Formula & Space group & System & Theory & Remark & Result \\
\hline
orthorhombic Cd1 Pt1 (100) & Pmma, no. 51 & - & r2SCAN meta-GGA & - & surface energy 0.94 J/m² \\
Hf26Ta2Mo4C19N13 & P4/mmm & - & r2SCAN meta-GGA & - & bulk modulus 263 GPa \\
cubic Ba4 Cd4 Ge19 (411) & I-43m, no. 217 & - & r2SCAN meta-GGA & may be polar & surface energy 0.71 J/m² \\
Ba8SnO6 & I4/mmm & - & r2SCAN meta-GGA & - & bulk modulus 51 GPa \\
CrAl2C2 & C2 & (210) surface & r2SCAN meta-GGA & - & work function 4.11 eV \\
rhombohedral Hg4 Mg8 O11 Ti8 (0001) & R-3m, no. 166 & - & r2SCAN meta-GGA & - & adsorption energy of whole H2 in r2SCAN -0.08 eV \\
monoclinic As2 Fe5 Te2 & C2/m, no. 12 & - & r2SCAN meta-GGA & - & energy of formation -0.05 eV per atom \\
tetragonal Ag8 Ir8 O27 & P-4m2, no. 115 & - & r2SCAN meta-GGA & - & density 9.19 g/cm³; energy above competing phases 19 meV/atom; cohesive energy 4.23 eV/atom; states at Fermi level 0.65 per eV per atom \\
tetragonal Ca1 La4 Te4 & I4/m, no. 87 & - & r2SCAN meta-GGA & - & shear modulus 21 GPa; Young's modulus 54 GPa \\
orthorhombic Ge1 Rh1 Tm1 (101) & Pnma, no. 62 & - & RPBE & - & adsorption energy of C by RPBE 2.69 eV \\
ThPd5 & P6/mmm & - & r2SCAN meta-GGA & - & volume 18.1 Å³ per atom \\
pyrochlore Gd2Ge2O7 & - & - & r2SCAN meta-GGA & - & calculated band gap 3.54 eV \\
ZnGeO3 ilmenite & - & - & r²SCAN+rVV10 & - & volume 9.8 Å³ per atom \\
cubic Fe1 Ru1 Si1 Ti1 & F-43m, no. 216 & - & r2SCAN meta-GGA & - & shear modulus 149 GPa; Young's modulus 373 GPa \\
ScZr3Mn2Al6 & P3m1 & - & r2SCAN meta-GGA & - & largest atomic moment 3.48 μB; magnetisation 0.00 T; size of the spin polarisation at Fermi level 0.00 %; lead of parallel spins over the best other order -54 meV per magnetic atom \\
tetragonal Nb2 O8 Ti1 Zn1 (201) & P-4m2, no. 115 & - & r2SCAN meta-GGA & - & surface energy 0.90 J/m² \\
tetragonal ordered Na0.5Li0.5GaGeSe4 & P-4, no. 81 & - & r²SCAN+rVV10 & - & bulk modulus 27 GPa \\
orthorhombic Al2 Li1 N1 O2 & Cmc2_1, no. 36 & - & r²SCAN+rVV10 & - & density 2.94 g/cm³; energy above competing phases 33 meV/atom; cohesive energy 5.80 eV/atom \\
orthorhombic Ag2 Cs1 I3 & Cmcm, no. 63 & - & r2SCAN meta-GGA & - & density 5.33 g/cm³; energy above competing phases 37 meV/atom; cohesive energy 2.48 eV/atom \\
CdZn3As4O14 & P21 & - & r2SCAN meta-GGA & - & calculated band gap 2.73 eV \\
rhombohedral Ga3 Ge2 Ni3 (0001) & R3m, no. 160 & without spin polarization & r2SCAN meta-GGA & - & surface energy 1.18 J/m² \\
Cu2TiO3 & C2/m & - & r²SCAN+U & - & bulk modulus 96 GPa \\
tetragonal Ba1 P4 Rh2 (321) & I4/mmm, no. 139 & - & r2SCAN meta-GGA & - & surface energy 0.73 J/m² \\
rock-salt YS & Fm-3m & - & r²SCAN+rVV10 & - & net moment 0.00 μB per atom \\
Hg2SnGeAs4 & I-4 & - & r²SCAN+rVV10 & - & share of the equilibrium shape on {001} 0.0 % \\
hexagonal Al2 Ca1 O4 (11-22) & P6_3, no. 173 & - & r2SCAN meta-GGA & - & surface energy 1.56 J/m² \\
rhombohedral Ba8 Pd11 & R-3m, no. 166 & H_i center & r2SCAN meta-GGA & in a cell of 19 atoms & binding energy of one added H atom 0.69 eV; volume that one added H atom takes up 2.8 Å³ \\
NaPt & R-3m & - & r2SCAN meta-GGA & - & shear modulus 41 GPa; Young's modulus 109 GPa \\
triclinic ordered Ga0.2Al0.8As0.5P0.5 & P1, no. 1 & - & a learned potential, harmonic, on a structure that the potential relaxed and DFT didn't & - & lowest optical phonon at Γ (negative if imaginary) by a learned potential 80 cm⁻¹; highest phonon at Γ without the LO shift by a learned potential 446 cm⁻¹; lowest phonon among the waves that double the cell (negative if imaginary) by a learned potential 55 cm⁻¹; most imaginary phonon (negative, or 0 if there is none) by a learned potential 0 cm⁻¹; top of the phonon spectrum by a learned potential 476 cm⁻¹; mean phonon frequency by a learned potential 266 cm⁻¹ \\
tetragonal O6 Re1 W1 & P4/mmm, no. 123 & - & r2SCAN meta-GGA & - & bulk modulus 261 GPa \\
trigonal Cd1 P1 Se1 Y1 & P3m1, no. 156 & - & QSGW with the vertex & - & band gap by QSGW with the vertex 2.15 eV; least direct gap by QSGW with the vertex 2.74 eV \\
cubic Ga3 O12 Ti2 Y3 & Ia-3d, no. 230 & - & r2SCAN meta-GGA & - & energy of formation -3.06 eV per atom \\